Computed values

formula & symmetry & system & method & remark & EA [eV] \\
\hline
MgSnSi2O6 & R3 & sheet, 3 layers & r²SCAN+D3(BJ) & doubtful & 0.71 \\
BaPb4Se5 & Immm & (010) surface, 6.2 Å film & hybrid DFT (HSE06) & - & 2.71 \\
CaCuBi (010) & Pnma, No. 62 & 6.9 Å thin film & HISS & - & 3.59 \\
RbAuTe (11-20) & P6$_3$/mmc, No. 194 & 7.0 Å thin film & hybrid DFT (HSE06) & - & 2.52 \\
gadolinium oxytelluride (101) & I4/mmm, No. 139 & 11.2 Å thin film & PBEsol+SOC & - & 2.09 \\
In$_3$AlAs$_4$ (11-20) & P3m1, No. 156 & 8.4 Å thin film & hybrid DFT (HSE06) & - & 3.69 \\
KLiMnCl$_6$ (11-20) & P312, No. 149 & 9.3 Å thin film & DFT (r2SCAN) & doubtful: the cell's symmetry or starting geometry may have kept it from a lower structure & 6.99 \\
potassium dichloroiodate (11-20) & P6$_3$/mmc, No. 194 & 12.5 Å thin film & hybrid DFT (HSE06) & - & 3.32 \\
NdSF (100) & P4/nmm, No. 129 & 9.7 Å thin film & DFT (PBEsol) & - & 4.80 \\
Sr$_2$HfPbO$_6$ (010) & P2$_1$/c, No. 14 & 5.9 Å thin film & DFT (r2SCAN) & - & 3.07 \\
IrAsTe (001) & P2$_1$3, No. 198 & 12.3 Å thin film & HISS & - & 4.36 \\
Ag$_2$Cr$_2$SiS$_6$ (010) & C2/m, No. 12 & 15.4 Å thin film & WC & not the ground state & 4.57 \\
V$_2$MnBr$_6$ & C2/m, No. 12 & freestanding sheet, thickness 1 layer & DFT (r2SCAN) & not the ground state & 3.66 \\
MgHg2Se3 & Imm2 & (010) surface, 12.9 Å film & HSEsol & - & 4.74 \\
CdSnSb$_2$ & - & (110)-oriented slab, roughly 14 Å in thickness, outermost Sb sites occupied by P & HSEsol & - & 4.33 \\
SrW2O6 & C2/m & (010) surface, 13.2 Å film & DFT (PBEsol) & - & 4.60 \\